First-principles data

With SevenNet-l3i5 (machine-learned potential), we obtain for As<sub>4</sub>In<sub>5</sub>P [#8] a volume of 29.0 A^3/atom.